First-principles data

Within r2SCAN+rVV10, an α-In2Se3-type monolayer of In2Se3 (at -4% biaxial strain, uniform polarization reversal at fixed lattice, starting with the fourfold metal below and sixfold above, s is the path length over all atoms) (remark: not checked against measurements) is found to have an electrostatic potential offset of the upper vacuum from the lower vacuum at path coordinate s = 2.93 Å of -0.05 V, an electrostatic potential offset of the upper vacuum from the lower vacuum at path coordinate s = 3.38 Å of 0.33 V, an electrostatic potential offset of the upper vacuum from the lower vacuum at path coordinate s = 3.85 Å of 0.79 V, an electrostatic potential offset of the upper vacuum from the lower vacuum at path coordinate s = 4.29 Å of 1.09 V, an electrostatic potential offset of the upper vacuum from the lower vacuum at path coordinate s = 4.69 Å of 1.28 V and an electrostatic potential offset of the upper vacuum from the lower vacuum at path coordinate s = 5.08 Å of 1.38 V.